PET-MAD corrected by r²SCAN, by classical dynamics run on indium vanadate-III, temperature: 800 finished: mean linear thermal expansivity α in the range 300–800 K = 7.9 ppm/°C